compound & system & functional & result \\
\hline
2H-aluminum nitride & H$_{\mathrm{i}}$–Y$_{\mathrm{Al}}$ pair, charge -1, Cs symmetry, atom: the defect's H, with 2 Al and 1 Y as neighbours & r²SCAN & maximum eigenvalue of the atom's 3×3 on-site Hessian block (all other atoms frozen) 11.5 eV/Å²; middle eigenvalue of the on-site force-constant matrix with all other atoms held fixed 8.44 eV/Å²; self-force constant along the softest principal axis with the rest of the lattice frozen 5.90 eV/Å²; H − D isotopic difference in harmonic zero-point vibrational energy (ZPVE) 82 meV \\
monoclinic zirconium oxide & Mg$_{\mathrm{Zr}}$, charge 0, C1 symmetry, atom: the defect's O, with 1 O, 2 Zr and 1 Mg as neighbours & r²SCAN & maximum eigenvalue of the atom's 3×3 on-site Hessian block (all other atoms frozen) 24.1 eV/Å²; middle eigenvalue of the on-site force-constant matrix with all other atoms held fixed 15.4 eV/Å²; self-force constant along the softest principal axis with the rest of the lattice frozen 4.78 eV/Å² \\